First-principles data

compound & case & theory & remark & result \\
\hline
bare C54-TiSi2(001) & reaction Hf(NMe2)4 → C8H23HfN4* + H* (by C-H scission; Hf(NMe2)4 = tetrakis(dimethylamido)hafnium) at a full inhibitor layer of (dimethylamino)trimethylsilane (bound by SiMe3(NMe2) → SiC3H9* + C2H6N*; 1.3 per nm²), 1.57 nm² cell, gas at 10 Pa & transition-state theory on r2SCAN+rVV10 & not checked against measurements; assumes that the H is carried off; the slab has a lower form; with estimated vibrations & log10 of the net turnover frequency in s⁻¹ at 150 °C, neglecting competing reactions -10.6; log10 of the net turnover frequency in s⁻¹ at 250 °C, neglecting competing reactions -10.0; log10 of the net turnover frequency in s⁻¹ at 350 °C, neglecting competing reactions -9.5 \\
bare (100) face of TiN & reaction [C5H7O2]* + Mo(cht)(CO)3 → [C5H7O2]Mo(cht)(CO)2* + CO (Mo(cht)(CO)3 = tricarbonyl(cycloheptatriene)molybdenum) at a full inhibitor layer of acetylacetone (enol) (bound by Hacac → C5H7O2* + ½ H2; 3.4 per nm²), 1.78 nm² cell, gas at 10 Pa & transition-state theory on optB88-vdW//r2SCAN+rVV10 & not checked against measurements; from a constrained structure, not a true saddle; its electronic state is in doubt; the final products' energy is unknown; with estimated vibrations & log10 of the net turnover frequency in s⁻¹ at 150 °C, neglecting competing reactions -58.0; log10 of the net turnover frequency in s⁻¹ at 250 °C, neglecting competing reactions -47.5; log10 of the net turnover frequency in s⁻¹ at 350 °C, neglecting competing reactions -40.4 \\
Ge(100)-(2×1):H with one H per dimer atom & reaction MoO2Cl2 → MoO2Cl2* (in which the surface's Ge-Ge bond parts), 1.28 nm² cell, gas at 10 Pa & transition-state theory on rev-vdW-DF2//r2SCAN+rVV10 & this method missed its lab check on sticking probabilities; its electronic state is in doubt; the product can fall back, so it assumes a further step that takes 1 s; with estimated vibrations & log10 of the net turnover frequency in s⁻¹ at 150 °C, neglecting competing reactions -11.7; log10 of the net turnover frequency in s⁻¹ at 250 °C, neglecting competing reactions -10.5; log10 of the net turnover frequency in s⁻¹ at 350 °C, neglecting competing reactions -10.9; log10 of the net turnover frequency in s⁻¹ at 450 °C, neglecting competing reactions -11.2 \\
amorphous HfO2 with 6.7 OH per nm² & reaction [C4H10O3Si]H* + HfCl4 → [C4H10O3Si]HfCl3* + HCl at a full inhibitor layer of butyltrihydroxysilane (bound by Si(nBu)(OH)3 + OH* → SiC4H11O3* + H2O; 4.2 per nm²), 1.19 nm² cell, gas at 10 Pa & transition-state theory on optB88-vdW//r2SCAN+rVV10 & not checked against measurements; from a constrained structure, not a true saddle; one patch of a glass that a learned potential made; the products lie above the transition state; the reference layer relaxed to a lower form; the separated products may be too high; with estimated vibrations & log10 of the net turnover frequency in s⁻¹ at 150 °C, neglecting competing reactions -0.8; log10 of the net turnover frequency in s⁻¹ at 250 °C, neglecting competing reactions -0.7; log10 of the net turnover frequency in s⁻¹ at 350 °C, neglecting competing reactions -0.8 \\
bare TaN(100) (cubic, distorted) & reaction [C4H12NSi]* + Ta(NMe2)5 → NMe2* + [C4H12NSi]Ta(NMe2)4* (Ta(NMe2)5 = pentakis(dimethylamido)tantalum) at a full inhibitor layer of bis(dimethylamino)dimethylsilane (bound by SiMe2(NMe2)2 → SiC4H12N* + C2H6N*; 1.3 per nm²), 1.54 nm² cell, gas at 10 Pa & transition-state theory on rev-vdW-DF2//r2SCAN+rVV10 & not checked against measurements; from a constrained structure, not a true saddle; its electronic state is in doubt; the final products' energy is unknown; the ideal slab's distortion is peculiar to this cell; with estimated vibrations & log10 of the net turnover frequency in s⁻¹ at 150 °C, neglecting competing reactions -65.6; log10 of the net turnover frequency in s⁻¹ at 250 °C, neglecting competing reactions -54.1; log10 of the net turnover frequency in s⁻¹ at 350 °C, neglecting competing reactions -46.3 \\
amorphous Si3N4 with 4.3 NH2 and 4.3 NH per nm² & reaction [C2H3O2]* + MoCp2H2 → H* + [C2H3O2]MoH(C5H5)2 (MoCp2H2 = bis(cyclopentadienyl)dihydridomolybdenum) at a full inhibitor layer of acetic acid (bound by AcOH + NH2* → C2H3O2* + NH3; 4.3 per nm²), 1.16 nm² cell, gas at 10 Pa & transition-state theory on HSE06-D3(BJ)//r2SCAN+rVV10 & not checked against measurements; its edge-sharing tetrahedra may be unusually reactive; one patch of a glass that a learned potential made; the slab has a lower form; with estimated vibrations & log10 of the net turnover frequency in s⁻¹ at 150 °C, neglecting competing reactions -30.4; log10 of the net turnover frequency in s⁻¹ at 250 °C, neglecting competing reactions -24.9; log10 of the net turnover frequency in s⁻¹ at 350 °C, neglecting competing reactions -21.1 \\
bare Cu(111) & reaction Ru(EtCp)2 → C14H17Ru* + H* (by C-H scission; Ru(EtCp)2 = bis(ethylcyclopentadienyl)ruthenium) at a full inhibitor layer of octylphosphonic acid (bound by OctPO3H2 → PC8H18O3* + ½ H2; 5.4 per nm²), less one molecule per cell,, 1.48 nm² cell, gas at 10 Pa & transition-state theory on r2SCAN+rVV10 & not checked against measurements; from a constrained structure, not a true saddle; the final products' energy is unknown; the inhibitors move aside, over an unknown barrier; the reference layer relaxed to a lower form; with estimated vibrations & log10 of the net turnover frequency in s⁻¹ at 150 °C, neglecting competing reactions -35.6; log10 of the net turnover frequency in s⁻¹ at 250 °C, neglecting competing reactions -28.9; log10 of the net turnover frequency in s⁻¹ at 350 °C, neglecting competing reactions -24.3 \\
clean (0001) surface of ruthenium & reaction Ru(tmm)(CO)3 → Ru(tmm)(CO)2* + CO* (Ru(tmm)(CO)3 = tricarbonyl(trimethylenemethane)ruthenium) at a full inhibitor layer of 1,3-diisopropylimidazol-2-ylidene (bound by IiPr → C9H15N2* + ½ H2; 1.9 per nm²), 1.57 nm² cell, gas at 10 Pa & transition-state theory on optB88-vdW//r2SCAN+rVV10 & not checked against measurements; a higher saddle may lie on the way; a spectator ligand has slipped on or left its metal; from a constrained structure, not a true saddle; the inhibitors move aside, over an unknown barrier; the product can fall back, so it assumes a further step that takes 1 s; with estimated vibrations & log10 of the net turnover frequency in s⁻¹ at 150 °C, neglecting competing reactions -18.4; log10 of the net turnover frequency in s⁻¹ at 250 °C, neglecting competing reactions -16.5; log10 of the net turnover frequency in s⁻¹ at 350 °C, neglecting competing reactions -16.1 \\
clean (111) surface of rhodium & reaction [C6H6N]* + MoO2Cl2 → Cl* + [C6H6N]MoO2Cl at a full inhibitor layer of aniline (bound by aniline → C6H6N* + ½ H2; 3.0 per nm²), 0.99 nm² cell, gas at 10 Pa & transition-state theory on rev-vdW-DF2//r2SCAN+rVV10 & not checked against measurements; an unconfirmed saddle; its electronic state is in doubt; r2SCAN+rVV10's magnetism here may be an artefact; the separated products may be too high; with estimated vibrations & log10 of the net turnover frequency in s⁻¹ at 250 °C, neglecting competing reactions -1.9; log10 of the net turnover frequency in s⁻¹ at 400 °C, neglecting competing reactions -1.5; log10 of the net turnover frequency in s⁻¹ at 550 °C, neglecting competing reactions -1.2 \\
bare W(110) & reaction Hf(NMe2)4 → C8H23HfN4* + H* (by C-H scission; Hf(NMe2)4 = tetrakis(dimethylamido)hafnium) at a full inhibitor layer of aniline (bound by aniline → C6H6N* + ½ H2; 2.7 per nm²), 1.48 nm² cell, gas at 10 Pa & transition-state theory on rev-vdW-DF2//r2SCAN+rVV10 & not checked against measurements; an unconfirmed saddle; assumes that the H is carried off; the inhibitors move aside, over an unknown barrier; with estimated vibrations & log10 of the net turnover frequency in s⁻¹ at 150 °C, neglecting competing reactions -9.3; log10 of the net turnover frequency in s⁻¹ at 250 °C, neglecting competing reactions -8.9; log10 of the net turnover frequency in s⁻¹ at 350 °C, neglecting competing reactions -8.5 \\
dehydrated surface of amorphous SiO$_2$ bearing strained, exposed Si centers and 1.4 free OH groups per square nanometer & reaction [C6H5N]H* + Hf(NMe2)4 → [C6H5N]Hf(NMe2)3* + HNMe2 (Hf(NMe2)4 = tetrakis(dimethylamido)hafnium) at a full inhibitor layer of aniline (bound by aniline → C6H6N* + H*; 1.4 per nm²), 1.45 nm² cell, gas at 10 Pa & transition-state theory on optB88-vdW//r2SCAN+rVV10 & not checked against measurements; a higher saddle may lie on the way; an unconfirmed saddle; one patch of a glass that a learned potential made; the slab has a lower form; with estimated vibrations & log10 of the net turnover frequency in s⁻¹ at 150 °C, neglecting competing reactions -4.9; log10 of the net turnover frequency in s⁻¹ at 250 °C, neglecting competing reactions -1.5; log10 of the net turnover frequency in s⁻¹ at 350 °C, neglecting competing reactions -1.4 \\
Si0.5Ge0.5(100)-(2×1), with one H on each dimer atom & reaction Si3H8 → SiH(SiH3)2* + H* (opening one of the surface's Si-Ge bonds), 1.22 nm² cell, gas at 10 Pa & transition-state theory on rev-vdW-DF2//r2SCAN+rVV10 & this method missed its lab check on sticking probabilities; one random arrangement of the alloy; with estimated vibrations & log10 of the net turnover frequency in s⁻¹ at 150 °C, neglecting competing reactions -17.2; log10 of the net turnover frequency in s⁻¹ at 250 °C, neglecting competing reactions -13.9; log10 of the net turnover frequency in s⁻¹ at 350 °C, neglecting competing reactions -11.5; log10 of the net turnover frequency in s⁻¹ at 450 °C, neglecting competing reactions -10.1 \\
amorphous-like RuO$_2$ layer on Ru(0001) with 3.8 surface OH per nm² (modelling Ru's native oxide) & reaction O-H* + Ru(EtCp)2 → O-Ru(EtCp)* + EtCpH (Ru(EtCp)2 = bis(ethylcyclopentadienyl)ruthenium) at a full inhibitor layer of pyridine (bound by pyridine → pyridine*; 1.9 per nm²), 1.57 nm² cell, gas at 10 Pa & transition-state theory on rev-vdW-DF2//r2SCAN+rVV10 & not checked against measurements; an unconfirmed saddle; its electronic state is in doubt; one patch of a glass that a learned potential made; the reference layer relaxed to a lower form; the separated products may be too high; with estimated vibrations & log10 of the net turnover frequency in s⁻¹ at 150 °C, neglecting competing reactions -12.0; log10 of the net turnover frequency in s⁻¹ at 250 °C, neglecting competing reactions -10.1; log10 of the net turnover frequency in s⁻¹ at 350 °C, neglecting competing reactions -8.7 \\
amorphous MoO3 with 4.1 OH per nm² (a model of molybdenum's native oxide), carrying the product of O-H* + Ru(EtCp)(NC4H4) → O-Ru(EtCp)* + pyrrole & reaction Ru(EtCp)* + H2 → RuH(EtCp)* + H* (with that H on an atom that held the fragment), 1.46 nm² cell, gas at 10 Pa & transition-state theory on r2SCAN+rVV10 & not checked against measurements; from a constrained structure, not a true saddle; one patch of a glass that a learned potential made; the precursor's own reaction is doubtful; the product can fall back, so it assumes a further step that takes 1 s; with estimated vibrations & log10 of the net turnover frequency in s⁻¹ at 150 °C, neglecting competing reactions -7.8; log10 of the net turnover frequency in s⁻¹ at 250 °C, neglecting competing reactions -8.3; log10 of the net turnover frequency in s⁻¹ at 350 °C, neglecting competing reactions -8.6; log10 of the net turnover frequency in s⁻¹ at 450 °C, neglecting competing reactions -8.9 \\
clean (110) surface of molybdenum & reaction Ta(NtBu)(NMe2)3 → Ta(NtBu)(NMe2)2* + NMe2* (Ta(NtBu)(NMe2)3 = (tert-butylimido)tris(dimethylamido)tantalum) at a full inhibitor layer of butanethiol (bound by BuSH → C4H9S* + ½ H2; 5.9 per nm²), less one molecule per cell,, 1.54 nm² cell, gas at 10 Pa & transition-state theory on r2SCAN+rVV10 & not checked against measurements; from a constrained structure, not a true saddle; its electronic state is in doubt; the final products' energy is unknown; the inhibitors move aside, over an unknown barrier; with estimated vibrations & log10 of the net turnover frequency in s⁻¹ at 150 °C, neglecting competing reactions -70.6; log10 of the net turnover frequency in s⁻¹ at 250 °C, neglecting competing reactions -58.3; log10 of the net turnover frequency in s⁻¹ at 350 °C, neglecting competing reactions -49.9 \\
bare Co(0001) & reaction MoCl5 → MoCl4* + Cl* at a full inhibitor layer of butanal (bound by butanal → C4H7O* + ½ H2; 6.1 per nm²), 1.47 nm² cell, gas at 10 Pa & transition-state theory on optB88-vdW//r2SCAN+rVV10 & not checked against measurements; a product has no bond to the surface, and might desorb; an unconfirmed saddle; the adsorbed precursor is ionized, so this holds only at about one per cell; the inhibitors move aside, over an unknown barrier; the product can fall back, so it assumes a further step that takes 1 s; with estimated vibrations & log10 of the net turnover frequency in s⁻¹ at 250 °C, neglecting competing reactions -14.0; log10 of the net turnover frequency in s⁻¹ at 400 °C, neglecting competing reactions -11.1; log10 of the net turnover frequency in s⁻¹ at 550 °C, neglecting competing reactions -9.4 \\
(0001) surface of wurtzite CoO bearing 5.7 bridging OH groups per square nanometre, representing cobalt native oxide & reaction O-H* + HfCp2Me2 → O-Hf(C5H5)2Me* + CH4 (HfCp2Me2 = bis(cyclopentadienyl)dimethylhafnium), 1.40 nm² cell, gas at 10 Pa & transition-state theory on optB88-vdW//r2SCAN+rVV10 & r2SCAN+rVV10 missed its lab check on sticking probabilities; an approximate top, which may be no true saddle; the saddle covers only part of the step; this method nearly closes the oxide's gap & log10 of the net turnover frequency in s⁻¹ at 150 °C, neglecting competing reactions 2.3; log10 of the net turnover frequency in s⁻¹ at 250 °C, neglecting competing reactions 1.4; log10 of the net turnover frequency in s⁻¹ at 350 °C, neglecting competing reactions 0.8; log10 of the net turnover frequency in s⁻¹ at 450 °C, neglecting competing reactions 0.4 \\
amorphous Ta$_2$O$_5$ surface with 4.7 OH per nm², after dissociative adsorption Mo(cht)(CO)$_3$ → Mo(cht)(CO)$_2$* + CO & reaction Mo(cht)(CO)2* + H2 → Mo(cht)(CO)(H2)* + CO, 1.27 nm² cell, gas at 10 Pa & transition-state theory on r2SCAN+rVV10 & not checked against measurements; one patch of a glass that a learned potential made; the ligand could probably leave far faster unaided; the slab has a lower form; with estimated vibrations & log10 of the net turnover frequency in s⁻¹ at 150 °C, neglecting competing reactions -15.6; log10 of the net turnover frequency in s⁻¹ at 250 °C, neglecting competing reactions -11.4; log10 of the net turnover frequency in s⁻¹ at 350 °C, neglecting competing reactions -8.6; log10 of the net turnover frequency in s⁻¹ at 450 °C, neglecting competing reactions -6.5 \\
Si(100)-(2×1):H with one H per dimer atom & reaction MoOCl4 → MoOCl3* + Cl* (opening one of the surface's Si-Si bonds), 1.18 nm² cell, gas at 10 Pa & transition-state theory on optB88-vdW//r2SCAN+rVV10 & r2SCAN+rVV10 missed its lab check on sticking probabilities; a higher saddle may lie on the way; a spin crossing wasn't calculated; an electron probably moves on adsorption; an unconfirmed saddle; from a constrained structure, not a true saddle; its electronic state is in doubt; the path was followed in a higher electronic state & log10 of the net turnover frequency in s⁻¹ at 150 °C, neglecting competing reactions -3.0; log10 of the net turnover frequency in s⁻¹ at 250 °C, neglecting competing reactions -2.4; log10 of the net turnover frequency in s⁻¹ at 350 °C, neglecting competing reactions -2.1; log10 of the net turnover frequency in s⁻¹ at 450 °C, neglecting competing reactions -3.0 \\
amorphous Al$_2$O$_3$ with 7.2 OH/nm² & reaction O-H* + SiHCl3 → O-SiCl3* + H2, 1.11 nm² cell, gas at 10 Pa & transition-state theory on HSE06-D3(BJ)//r2SCAN+rVV10 & r2SCAN+rVV10 missed its lab check on sticking probabilities; a higher saddle may lie on the way; includes a surface proton's move; one patch of a glass that a learned potential made; other bonds change too; the slab has a lower form & log10 of the net turnover frequency in s⁻¹ at 150 °C, neglecting competing reactions 3.4; log10 of the net turnover frequency in s⁻¹ at 250 °C, neglecting competing reactions 2.6; log10 of the net turnover frequency in s⁻¹ at 350 °C, neglecting competing reactions 2.0; log10 of the net turnover frequency in s⁻¹ at 450 °C, neglecting competing reactions 1.5 \\
amorphous InGaZnO4 with 6.9 OH per nm² & reaction Ru(PhEt)(Et-chd) → Ru(PhEt)* + Et-chd (Ru(PhEt)(Et-chd) = (1-ethyl-1,4-cyclohexadiene)(ethylbenzene)ruthenium), 1.16 nm² cell, gas at 10 Pa & transition-state theory on rev-vdW-DF2//r2SCAN+rVV10 & this method missed its lab check on sticking probabilities; a lower path may exist; crowded by its periodic images; one patch of a glass that a learned potential made; the saddle may be that of another motion; the slab has a lower form; with estimated vibrations & log10 of the net turnover frequency in s⁻¹ at 150 °C, neglecting competing reactions -8.6; log10 of the net turnover frequency in s⁻¹ at 250 °C, neglecting competing reactions -7.2; log10 of the net turnover frequency in s⁻¹ at 350 °C, neglecting competing reactions -6.2; log10 of the net turnover frequency in s⁻¹ at 450 °C, neglecting competing reactions -5.5 \\